First-principles data

formula & system & method & remark & electronic energy of the product complex relative to the separated reactants [kJ/mol] \\
\hline
rupture of the Si-B bond between SiF$_3$ and BH$_3$ in the monoanionic boron-doped silicon cluster by the HF$_2$⁻ anion in water & 3 additional explicit water molecules, 1 M etchant, associative mechanism & ωB97M-V/SMD//B3LYP-D4 & this method missed its lab check; continuum solvation is poor at so high a charge & -162.3 \\
water-induced Si–Ge bond scission in aqueous Si(OH)$_3$-Ge(SiH$_3$)$_3$ (a molecular model of SiGe) & associative pathway in pure water, 3 extra explicit H2O & ωB97M-V/SMD//B3LYP-D4 & this method missed its lab check & -117.5 \\